AcAs (space group Fm3̄m, cubic) (temperature: 600, bands: hse06, carriers: electrons, doping: 19) was studied in AMSET without the carriers' screening of phonons (r2SCAN's bands fitted to HSE06's, with spin-orbit coupling), where its AMSET-predicted Seebeck coefficient α at 600 K for 10¹⁹ cm⁻³ electron doping equals -266 μV/K, its n-type PF_max at 600 K calculated with AMSET equals 18.9 μW/(cm K²), its maximum n-type power factor along the best axis at 600 K (AMSET) equals 18.9 μW/(cm K²), its n-type power factor anisotropy at 600 K (AMSET, best-axis peak over worst-axis value at the same doping) equals 1.0 and its zT_max (n-type, 600 K, assumed κ_lat) equals 0.65.
Mg11CdO12 (space group P4/mmm) was studied in HSE06, where its net magnetization equals 0.0 Bohr magnetons per atom.
lithium scandium tetrafluoride (space group I4₁/a, tetragonal) was studied in DD-r2SCANH, where its calculated energy gap equals 12.2 eV.
Experiment gives SnS2 (P-3m1) a band gap of 2.28 eV (single crystal, p-type, halogen-free vapor transport, 5% excess sulfur). Within r2SCAN+rVV10, 2H-SnS2 (space group P-3m1) is found to have a calculated energy gap of 1.7 eV.
Within r2SCAN+rVV10, RhIrS₃ (space group Pca2₁, orthorhombic) is found to have a net magnetization of 0.0 Bohr magnetons per atom.
Within r2SCAN, the ZnBeTe₂(110) surface (space group I4̄2d, tetragonal) is found to have a valence band maximum below the vacuum level of 5.5 eV.
Within HSE06, B₂O₃NH₃ (space group R3, rhombohedral) is found to have a calculated energy gap of 6.3 eV.
Within an independent-particle absorption spectrum (r2SCAN, shifted to HSE06's gap), Ba₄HfTi₃O₁₂ (space group I4mm, tetragonal) is found to have a calculated optical absorption edge minus bandgap of 0.34 eV, an optical anisotropy Δn (589 nm) of 0.042 and a refractive index at 589 nm of 2.25.